DFT results

compound	space group	functional	remark	Pugh's ductility index (B/G)	longitudinal wave velocity [km/s]	vt [km/s]	Debye velocity [km/s]	θD [K]	minimum lattice thermal conductivity [W m-1 K-1]
PtRhRu2	No. 99	r2SCAN	metallic, and in good metals electrons carry most of the heat	1.78	5.99	3.39	3.77	466	1.2
Bi5Sn2In5	No. 12	r2SCAN+rVV10	metallic, and in good metals electrons carry most of the heat	7.30	2.48	0.84	0.96	93	0.25
MoTaC	No. 156	r2SCAN	metallic, and in good metals electrons carry most of the heat	1.73	6.32	3.61	4.01	507	1.4
C14H18Br2N2Pd	P-1	r2SCAN+rVV10	-	2.03	3.07	1.68	1.87	259	0.77
Au9Mg2	No. 12	r2SCAN	metallic, and in good metals electrons carry most of the heat	4.12	3.35	1.44	1.62	187	0.52
Ir3W2V	No. 47	r2SCAN	metallic, and in good metals electrons carry most of the heat	1.89	5.52	3.07	3.42	418	1.1
MoSiP3O11	No. 167	r2SCAN+U	-	1.48	5.28	3.15	3.49	442	1.2
Y5Si2Te2	No. 64	r2SCAN+rVV10	metallic, and in good metals electrons carry most of the heat	1.64	4.61	2.67	2.97	300	0.64
Zn2Eu2P3	No. 12	r2SCAN	metallic, and in good metals electrons carry most of the heat	1.45	4.59	2.75	3.04	330	0.74
Sc5Sb4Se	Immm	r2SCAN	metallic, and in good metals electrons carry most of the heat	1.63	4.96	2.88	3.20	328	0.71
PbHgNa2	No. 63	r2SCAN	metallic, and in good metals electrons carry most of the heat	1.66	2.26	1.31	1.45	141	0.29
Pd7Ti	No. 139	r2SCAN	metallic, and in good metals electrons carry most of the heat	2.80	4.99	2.46	2.76	334	0.91
MoHf6Sb2	No. 189	r2SCAN	metallic, and in good metals electrons carry most of the heat	2.95	3.84	1.86	2.09	224	0.55
NaPd3H2	Cmmm	r2SCAN	metallic, and in good metals electrons carry most of the heat	3.24	4.38	2.04	2.30	305	0.93
Ta5MgC6	No. 12	r2SCAN	metallic, and in good metals electrons carry most of the heat	1.35	6.91	4.22	4.66	623	1.7
Au3SrSi	No. 107	r2SCAN	metallic, and in good metals electrons carry most of the heat	4.51	3.27	1.35	1.53	164	0.43
zinc selenogallate	No. 111	r2SCAN	-	1.67	4.16	2.40	2.66	275	0.60
CdHgTe2	No. 115	r2SCAN+rVV10	-	3.19	2.99	1.41	1.58	144	0.30
Ni5HfP	No. 123	r2SCAN	metallic, and in good metals electrons carry most of the heat	2.95	5.43	2.62	2.95	381	1.1
Au2Ag3Mg	No. 65	r2SCAN	metallic, and in good metals electrons carry most of the heat	3.48	3.56	1.62	1.83	210	0.56
YAsP4	P21/m	r2SCAN	-	1.57	5.84	3.43	3.80	410	0.93
K2P2O5F2	No. 15	r2SCAN	-	1.99	3.68	2.02	2.25	268	0.69
CuNiCa2P2	No. 187	r2SCAN	metallic, and in good metals electrons carry most of the heat	1.69	6.20	3.57	3.96	450	1.1
Ta4ZrS8	No. 194	r2SCAN	metallic, and in good metals electrons carry most of the heat	1.54	5.09	3.00	3.33	370	0.86